Computed values

| Compound | Symmetry | System | Functional | Remark | Result |
|---|---|---|---|---|---|
| H at an interstitial site in amorphous Ga-Zn oxide (Ga:Zn = 2:1 at. ratio) | - | Fermi level at the conduction band minimum, against ½H2 | HSE06 (relaxed in HSE06) | a learned potential made the glass; the activation energy is too high, to judge by measurements | standard deviation over samples of the lowest formation energy plus long-range migration barrier, charge +1 0.17 eV |
| amorphous In-Ga-Zn oxide (In:Ga:Zn = 3:1:1) | - | O atom (bonded to 3 In; to 4 In without the defect; 2.91 Å from the defect) at interstitial H (charge -1; as H on metal; nearest metals In at 2.0 Å, In at 2.0 Å, In at 2.8 Å, In at 2.9 Å and In at 3.0 Å) | LAK on r²SCAN geometries | such values missed their lab check; a learned potential made the glass; usually not the lowest form at this charge; includes a lasting rearrangement of the glass | C_Q (e²qQ/h) of ¹⁷O 5.77 MHz |
| amorphous SiO2 surface carrying 4.1 × 10¹⁴ OH/cm² | - | band of the Hf-N stretch of N bonded to two C and Hf (mixed with the rock of CH3 bonded to C; skeletal bend at N bonded to two C and Hf; the highest in wavenumber of 3 such; one mode per cell) at the reacting site after the step O-H* + Hf(NEtMe)4 → O-Hf(NEtMe)3* + HNEtMe, 1.5 nm² cell | rev-vdW-DF2 | not checked against measurements; one small patch, and a learned potential made the glass; the product may have lower forms | infrared band strength per cell for out-of-plane polarisation 3.1 km/mol |
| oxygen vacancy in a metal-insulator-metal structure with amorphous HfO2 and Pt(111) electrodes | - | 2.1 Å from the electrode's outer plane at interface 2, at a site bonded to 2 Hf + 1 Pt, 9.9×10¹³ per cm² | r2SCAN | one site in one model; only its sign was checked against measurements | electron barrier shift (positive for an increase in effective work function) 0.02 eV |
| Ru(0001)-(1×1)-H with H in all fcc hollows | - | N atom (in C5H9N2, which has no bond to the surface; bonded to 3 C; one of 2 alike) of reacted 1,3-dimethylimidazol-2-ylidene (turned into C5H9N2 (with H from the slab, with no bond to the surface)), coverage 0.99 per nm² | r²SCAN on r²SCAN+rVV10 geometries | other products may be lower; a charge-transfer final state, so the main line may lie higher | final-state Bader charge of N, including the core-hole charge -1.22 e; screening electrons gained by the adsorbate with the core hole (Bader count, which overstates charge transfer) 0.89 |
| monoclinic HfO2 | P21/c | Mn on Hf's site, charge +2, spin 5/2, about C1 symmetry, nucleus: O with 3 Hf at 2.05 to 2.12 Å, 5.23 Å from the atom with the most spin | HSE06 | - | principal component of A(¹⁷O) with the smallest absolute value 0.36 MHz; intermediate-magnitude principal value of the ¹⁷O hyperfine tensor 0.45 MHz; oxygen-17 hyperfine interaction tensor eigenvalue farthest from zero -8.86 MHz; core contribution to the ¹⁷O Fermi contact term 2.57 MHz |
| N_O defect in a-In-Ga-Zn-O with a cation ratio of In:Ga:Zn = 3:1:2 | - | at an O site originally bonded to In at 2.03 Å, In at 2.05 Å, In at 2.08 Å, Fermi level at the conduction band minimum, against ½N2 and ½O2 | DD-PBE0 | a learned potential made the glass; not checked against measurements, and a related check on crystals missed; a single hole may be bound too weakly; one site in one model | E_f (q = 0) 4.68 eV |
| gas-phase dissociative electron attachment e⁻ + GeMeCl → GeCl + CH3⁻ | - | - | CCSD(T)//ωB97X-D3(BJ) | not checked against measurements | thermochemical threshold at 0 K 2.66 eV |
| GeSi3 | P-4m2 | Er on Ge's site, an ordered alloy, with the pure elements as reservoirs | r²SCAN with HSE06 band edges | not converged with the cell's size; the guest's 4f shell is frozen; not checked against measurements | defect formation enthalpy with the Fermi energy at midgap 2.37 eV; favoured charge state with the Fermi energy at the middle of the band gap -1 e |
| reaction TaCl5(g) + SiHCl3(g) → Ta(SiCl3)Cl4(g) + HCl(g) | - | - | ωB97M-V//ωB97X-D3(BJ) | - | κ_Eckart (highest TS, 100 °C) 1; κ_Eckart (highest TS, 200 °C) 1; κ_Eckart (highest TS, 300 °C) 1; κ_Eckart (highest TS, 400 °C) 1 |
| aqueous Si(OH)3-F + H2O reaction (Si–F cleavage assisted by H3PO4) | - | 3 further explicit waters, etchant at 1 mol/L, associative path | LC-ωPBE-D3(BJ)/SMD//B3LYP-D4 | this method missed its lab check | Gibbs free energy of association of the separated reactants into the reactant complex at 25 °C 14.8 kJ mol⁻¹; activation free energy from the separated reactants to the first transition state (Si–O bond formation) at 25 °C 56.0 kJ mol⁻¹; relative Gibbs energy of intermediate 1 (adduct, 25 °C, separated reactants = 0) 45.5 kJ mol⁻¹; relative Gibbs energy of the adduct INT2 (25 °C, separated reactants as zero) 55.2 kJ mol⁻¹; Gibbs energy ΔG at 25 °C of transition state 3 (silicon–fluorine bond cleavage accompanied by hydrogen transfer) referenced to infinitely separated reactants 74.0 kJ mol⁻¹; ΔG of the product complex vs. separated reactants (25 °C) 40.5 kJ mol⁻¹ |
| interstitial H near the interface of amorphous HfO2 on monolayer WSe2 | - | 0.4 Å into the monolayer WSe2 from interface 1, bonded to 1 O at charge +1, bonded to 1 Hf at charge -1 | HSE06+D3(BJ) | one site in one model | total spin moment in charge state 0 1 Bohr magnetons; d_min of the H atom (bond to Se, q = 0) 1.558 Å; q_IAO(H), charge state 0 -0.02 e; largest Hirshfeld atomic magnetic moment, on W, in charge state 0 0.57 Bohr magnetons |
| vapor-phase exchange reaction of WCl5 with SiH3N(CH3)2 yielding W(N(CH3)2)Cl4 and SiH3Cl | - | - | transition-state theory with Eckart tunneling on ωB97M-V//ωB97X-D3(BJ) | not checked against measurements; overstated, as the saddle lies below the reactants; strong spin-orbit coupling is left out | log10(k∞/cm³ molecule⁻¹ s⁻¹) at 100 °C -16.3; log10(k∞/cm³ molecule⁻¹ s⁻¹) at 200 °C -16.3; log10(k∞/cm³ molecule⁻¹ s⁻¹) at 300 °C -16.2; log10(k∞/cm³ molecule⁻¹ s⁻¹) at 400 °C -16.2 |
| formation of ReCl4 and SiH3Cl from ReCl5 and SiH3 via gas-phase abstraction | - | - | ωB97M-V//ωB97X-D3(BJ) | this method missed its lab check on transition metals' reaction enthalpies; strong spin-orbit coupling is left out | reaction enthalpy ΔHr (298 K) -213.2 kJ mol⁻¹; molar Gibbs energy change on reaction at 100 °C and a pressure of 1 bar -219.4 kJ mol⁻¹; molar Gibbs energy change on reaction at 200 °C and a pressure of 1 bar -220.3 kJ mol⁻¹; molar Gibbs energy change on reaction at 300 °C and a pressure of 1 bar -220.9 kJ mol⁻¹; molar Gibbs energy change on reaction at 400 °C and a pressure of 1 bar -221.3 kJ mol⁻¹ |
| gallium(III) phosphide | - | As_i | r2SCAN | the spin is unsure; a lower state may be missing; the guest may have taken a host atom's site | number of unpaired electrons (q = +2) 1; number of unpaired electrons (q = +1) 0.0; As local moment for q = +2 (PAW sphere) 0.04 Bohr magnetons |
| nitrided SiO2 on Si0.75Ge0.25(110) strained to Si | - | Si atom (bonded to 2 O at 1.60 to 1.61 Å and 2 N at 1.69 to 1.73 Å; 0.8 Å into the amorphous SiO2 from the interface) in a stack | HSE06 ΔSCF | atoms' shifts narrowly missed their lab check; one small model of the interface; the frozen core made Si's shifts 12% too large in test molecules; includes this model's interface dipole | silicon 2p binding energy minus its average over the interior of the Si0.75Ge0.25 2.44 eV |
| dissociative attachment process e + BFCl2 → F⁻ + BCl2 in the gas phase | - | - | r²SCAN-D4//ωB97X-D3(BJ) | not checked against measurements | thermochemical threshold at 0 K 3.63 eV |
| amorphous Al2O3 with 7.2 OH per nm² | - | trimethylgallium adsorbed, 1.11 nm² cell | r²SCAN+rVV10 | includes a surface proton's move; one patch of a glass that a learned potential made; the slab has a lower form | supercell dipole moment change due to adsorption, positive when the positive end points to the vacuum -0.33 e Å; vibrational zero-point term in the adsorption energy 0.10 eV; harmonic ΔS of adsorption at 250 °C and 1 bar -196 J/(mol K) |
| fifth transition state in the aqueous cleavage of the Si-N bond of Si(NH2)2F-NHSiH3 (a cluster model of silicon nitride) by HF | - | 3 further explicit waters, etchant at 1 mol/L, associative path; at this point: H transfer | B3LYP-D4/C-PCM | - | internuclear distance of the scissile Si–N bond to the leaving group 2.022 Å; imag. freq. (abs. value) 1008 cm^-1 |
| Pca2_1 ZrO2 (111) slab in vacuum (5 cation layers) | - | polar axis c, with 2 × (F⁻ added on the positive face and O replaced by F on the negative face) per 46 Å² cell | r²SCAN+rVV10 | not checked against measurements | ⟨dM–F⟩ for μ_2-F at the negative polar surface 2.17 Å; Bader charge averaged over F atoms bound to 2 cations on the face with negative polarization charge -0.79 e; ⟨dM–O⟩ for μ_3-O at the negative polar surface 2.16 Å; Bader charge averaged over O atoms bound to 3 cations on the face with negative polarization charge -1.33 e; ⟨dM–O⟩ for μ_4-O at the negative polar surface 2.19 Å; Bader charge averaged over O atoms bound to 4 cations on the face with negative polarization charge -1.34 e |
| six-coordinate site of α-AlF3(01-12) | - | ligand transfer F* + Hacac → acac* + HF, which hands acac to a top Al atom (originally bonded to 6 F), 1.92 nm² cell | r²SCAN+rVV10 | - | oxygen-aluminum distance in the transition-state geometry, for the bond that forms 1.97 Å; hydrogen-fluorine distance in the transition-state geometry, for the bond that forms 1.00 Å; hydrogen-oxygen distance in the transition-state geometry, for the bond that breaks 1.44 Å; fluorine-aluminum distance in the transition-state geometry, for the bond that breaks 2.16 Å; ω_imag at the TS, lower bound on its absolute value 116 cm^-1 |
| AlH(CH3)2F* → AlH(CH3)2* + F* on the Al-terminated Al3Ti(110) surface | - | - | harmonic transition-state theory on r²SCAN+rVV10//rev-vdW-DF2 | the same calculation in rev-vdW-DF2 missed its lab check on barriers | log10 kf(200 °C) in s⁻¹ 8.2; log10 kf(300 °C) in s⁻¹ 8.9; log10 kf(400 °C) in s⁻¹ 9.4; log10 of the backward rate constant in site⁻¹ s⁻¹ at 300 °C and unit coverages 11.8 |
| native oxide of tungsten, modeled as amorphous WO3 with 4.1 OH per nm² | - | reaction OH* + Hacac → acac* + H2O (Hacac = acetylacetone (enol)), 1.46 nm² cell, gas at 10 Pa | transition-state theory on rev-vdW-DF2//r²SCAN+rVV10 | this method missed its lab check on sticking probabilities; one patch of a glass that a learned potential made; other bonds change too; with estimated vibrations | log10(k_rev/s⁻¹) at 250 °C 10.3 |
| process BOF2(g) + e⁻ → BF2(g) + O⁺(g) + 2e⁻ | - | - | CCSD(T)//ωB97X-D3(BJ) | not checked against measurements | thermochemical threshold at 0 K 19.16 eV |